PBEsol run on ZrVC2 in R-3m, (11-20) face, 7.8 Å film finished: N(E) within ~0.2 eV of E_F = 0.371 states/eV per atom
PBE run on NbCu in P63/mmc, (10-10) surface, 13.8 Å film finished: N(E) within ~0.2 eV of E_F = 0.701 states/eV per atom
PBEsol run on PdIn2 in I4/mmm, (010) surface, 7.3 Å film (remark: doubtful) finished: N(E) within ~0.2 eV of E_F = 0.342 states/eV per atom
PBEsol run on hcp Al in P63/mmc, (11-20) surface, 5.7 Å film finished: N(E) within ~0.2 eV of E_F = 0.482 states/eV per atom